Calculated properties

Formula & Space group & Method & Result \\
\hline
La$_3$ScIr$_8$ & R3m, rhombohedral & DFT (r2SCAN) & unscreened free-carrier plasma energy ħω_p 2.30 eV; lowest of the three principal unscreened plasma energies 2.24 eV; lowest plasmon excitation energy 12.61 eV; −ε′/ε″ (633 nm) 0.41; opaque-surface solar absorptance α$_{sol}$ 34 %; daylight transmittance of a 10 nm film 16 % \\
Nb4P2S21 & C2 & r2SCAN+rVV10 & E above hull 0.0 meV/atom; cohesive energy of the solid 4.32 eV/atom; volumetric mass density 2.95 g/cm³ \\